Computed values

- 4H-SiC (space group P63mc), B on Si's site next to C on Si's site: HSE06 (remark: shallow levels aren't counted) highest stable charge 1 e, lowest stable charge -1 e
- BaF$_{2}$O$_{5}$TeW (space group P2$_{1}$/c), V$_{\mathrm{F}}$ defect, at (0.42, 0.03, 0.6) on a 4e lattice site: DD-RSH-CAM (remark: further charges may be stable) transition level above valence band (+1/0) 4.30 eV, transition level below conduction band (+1/0) 1.60 eV
- B$_{6}$C$_{3}$Nb$_{7}$ (space group Cmmm), (021) surface, Nb termination above Nb and C: r²SCAN work function 3.85 eV
- O$_{11}$Se$_{2}$V$_{2}$ (space group C2/c), v$_{\mathrm{O}}$ defect, 8f site at (0.15, 0.12, 0.91), in equilibrium with the host's decomposition products: r2SCAN with HSE06 band edges (remark: further charges may be stable) formation energy with Fermi level in mid gap 0.78 eV
- diamond-cubic carbon, migration of the Fe interstitial, q = +1, unpaired electrons: 1: r²SCAN migration barrier (in all three dimensions) 1.41 eV
- ClF$_{6}$Na$_{3}$Sn$_{2}$ (space group R-3c), Mg$_{\mathrm{Na}}$ defect, Wyck. 6b, frac. coords. 0 0 0: r2SCAN with HSE06 band edges zero phonon line (hole capture at charge 0) 3.03 eV, relaxation energy (hole capture at charge 0) 1.26 eV, mean phonon energy (hole capture at charge 0) 33 meV, classical barrier to nonradiative capture (hole capture at charge 0) 0.62 eV, emission peak if radiative (hole capture at charge 0) 1.76 eV, emission width at 300 K (hole capture at charge 0) 0.64 eV
- Ir$_{2}$Si (space group Pnma), V$_{\mathrm{Si}}^{0}$ defect, under silicon-rich conditions: r²SCAN formation energy 2.91 eV
- CaNi$_{3}$ (space group R-3m), (0001) surface, a half layer of Ni termination above Ca: r²SCAN outer atoms move out from slab middle (Ni) -0.26 Å
- AgAuO$_{2}$ (space group P2$_{1}$/c), F$_{\mathrm{O}}$ defect: r2SCAN with HSE06 band edges emission width at 300 K (hole capture at charge 0) 0.41 eV
- CsGeHgSe$_{3}$ (space group C2/m), V$_{\mathrm{Cs}}^{0}$ defect, under cesium-rich conditions: r2SCAN+rVV10 formation energy 4.15 eV
- Ga$_{2}$SbSe$_{4}$ (space group P4/nnc), Cl$_{\mathrm{Se}}$ defect: r2SCAN+rVV10 with HSE06 band edges transition level above valence band (+1/-1) 1.78 eV, transition level below conduction band (+1/-1) 0.70 eV
- CaCl$_{4}$V (space group C2/m): r2SCAN+U+rVV10 formation energy -2.14 eV/atom
- hafnium silicate (HfSiO$_{4}$) (space group I4$_{1}$/amd), (Si$_{\mathrm{Hf}}$–V$_{\mathrm{Hf}}$) defect complex: PBE0 (remark: the host may rearrange around Si_Hf–v_Hf(+2); the host may rearrange around Si_Hf–v_Hf(+1)) transition level above valence band (+2/+1) 1.07 eV
- Bi$_{4}$F$_{2}$OSr$_{8}$ (space group I4/mmm), (103) surface, SrO termination above Sr, from the bulk band edges: HSE06 ionization potential 2.34 eV
- Sr5Sn3 (space group I4/mcm), (112) surface, ending in half a plane of Sr over Sr: r²SCAN tensile surface stress averaged over directions 0.5 N/m
- zinc-blende aluminum arsenide, migration of the Mg interstitial, q = +2: HSE06 migration barrier (in all three dimensions) 1.04 eV